HSE06 on r2SCAN geometries predicts that an In atom (neighbours O at 2.07, 2.10, 2.11, 2.19 and 2.61 Å; H at 2.21 Å; nearest metal Ga at 3.21 Å; 2.21 Å from the defect) at interstitial H (charge 0; as H on metal; nearest metals Zn at 1.7 Å, In at 2.2 Å, Ga at 2.7 Å, Ga at 3.1 Å and Ga at 3.2 Å) in InGaZnO4 in the amorphous state (remark: a learned potential made the glass; the structure isn't a minimum in HSE06; this form is never the stable one in HSE06) has a s contribution to the local spin moment in the PAW sphere of -0.006 electrons, an α minus β p-electron population in the atom's PAW sphere of 0.003 electrons and a net spin of d character in the atom's projector augmented-wave sphere of 0.013 electrons.